Relaxed structures from a DFT study of the reaction O2* → 2 O* on Rh(211) precovered with 7.5 O per nm²

They can include metastable forms and reference structures, such as a clean host or a free molecule. Learned potentials proposed many of the starting structures, and made any amorphous part.

A slab (O8Rh72), relaxed in rev-vdW-DF2 with the first 36 atoms held:
80
Lattice="10.4379 0 0 -2.0876 10.227 0 0 0 22.5" pbc="T T F"
Rh 9.394 0.852 6
Rh 7.307 2.557 6
Rh 5.219 4.261 6
Rh 3.131 5.966 6
Rh 1.044 7.67 6
Rh -1.044 9.375 6
Rh 3.479 0 6.778
Rh 1.392 1.704 6.778
Rh -0.696 3.409 6.778
Rh 7.654 5.114 6.778
Rh 5.567 6.818 6.778
Rh 3.479 8.523 6.778
Rh 5.915 0.852 7.556
Rh 3.827 2.557 7.556
Rh 1.74 4.261 7.556
Rh -0.348 5.966 7.556
Rh 8.002 7.67 7.556
Rh 5.915 9.375 7.556
Rh 0 0 8.334
Rh 8.35 1.704 8.334
Rh 6.263 3.409 8.334
Rh 4.175 5.114 8.334
Rh 2.088 6.818 8.334
Rh 0 8.523 8.334
Rh 2.436 0.852 9.112
Rh 0.348 2.557 9.112
Rh 8.698 4.261 9.112
Rh 6.611 5.966 9.112
Rh 4.523 7.67 9.112
Rh 2.436 9.375 9.112
Rh 6.959 0 9.89
Rh 4.871 1.704 9.89
Rh 2.783 3.409 9.89
Rh 0.696 5.114 9.89
Rh -1.392 6.818 9.89
Rh 6.959 8.523 9.89
Rh 9.381 0.845 10.642
Rh 1.036 7.669 10.633
Rh 7.298 2.579 10.669
Rh 5.194 4.26 10.669
Rh 3.11 5.967 10.659
Rh -1.05 9.362 10.662
Rh 1.389 1.698 11.383
Rh 9.735 3.388 11.439
Rh 5.569 6.809 11.388
Rh 3.475 8.51 11.417
Rh 1.378 10.214 11.436
Rh 7.629 5.089 11.457
Rh 5.932 0.847 12.16
Rh 3.842 2.521 12.166
Rh 1.716 4.254 12.158
Rh -0.379 5.962 12.191
Rh 8.032 7.669 12.179
Rh 5.928 9.392 12.181
Rh 8.356 1.705 13.029
Rh 4.079 5.163 13.007
Rh 2.062 6.85 12.99
Rh -0.044 8.533 13.042
Rh 8.329 10.214 12.973
Rh 6.21 3.477 13.105
Rh 2.415 0.841 13.731
Rh 8.688 4.191 13.729
Rh 4.6 7.669 13.726
Rh 0.349 2.49 13.761
Rh 6.618 5.974 13.772
Rh 2.512 9.382 13.836
O 1.259 7.98 14.446
Rh 6.95 8.581 14.518
Rh 4.964 10.22 14.471
Rh 4.956 1.613 14.615
Rh 2.873 3.307 14.599
Rh 0.853 5.101 14.61
Rh -1.334 6.776 14.712
O 5.013 3.498 14.828
O 2.784 5.269 14.782
O 1.607 1.896 15.202
O 5.755 7.028 15.202
O -0.953 4.967 15.352
O 8.535 8.332 15.531
O 3.318 10.202 15.535
